Computed values

formula  case  method  remark  isotropic ¹⁷O hyperfine constant A_iso [MHz]  anisotropic ¹⁷O hyperfine coupling constant b (A∥ = a + 2b) [MHz]  electric quadrupole interaction constant eQV_zz/h of O-17 [MHz]  integrated spin magnetization in the atom's Voronoi volume [electrons]
monoclinic hafnium dioxide  Ti incorporated on the Hf sublattice paired with interstitial O (Ti_Hf–O_i), charge -1, spin 1/2, about C1 symmetry, nucleus: O with 2 O at 2.03 to 2.30 Å and 3 Hf at 2.12 to 2.32 Å, part of the defect and with the most spin  PBEsol on HSE06 geometries  this charge is never the stable one  -37.4  -82.8  -7.00  0.522